Simulation summary

AlSb (F-43m), +1.5% biaxial strain in the (111) plane
functional: PBEsol
lattice parameter along the a axis: 6.213 angstrom
D_calc: 4.120 g/cm3
average nearest-neighbor distance: 2.674 angstrom
minimum distance from Sb to its nearest neighbors: 2.674 angstrom
longest Sb bond length in the first coordination shell: 2.696 angstrom
out-of-plane strain normal to (111): -0.834 %
expt.: unstrained AlSb (cubic, F-43m): density = 4.26 g/cm³ (298 K); unstrained AlSb (sphalerite, F-43m): a = 6.136 Å (298 K)

monoclinic WVSn2S8 (C2/m)
functional: PBEsol
mean atomic volume: 21.7 Å³ per atom